Calculated properties

1. merenskyite (PdTe2), (11-20) surface, 10.1 Å thick film: PBE (remark: doubtful: it includes the strain energy of another functional's geometry) surface energy 0.55 J/m2
2. monoclinic PbGe3TeSe3 (space group #8): PBE energy of formation -0.22 eV/atom
3. rhombohedral NbTi3C4 (space group #166): LDA density of states within about 0.4 eV of the Fermi level 0.256 states/eV per atom
4. LiF2H (space group R-3m), Cd substituting for Li, 1 in 16: SCAN net spin moment of the cell 1 μB, largest spin moment on one atom 0.293 μB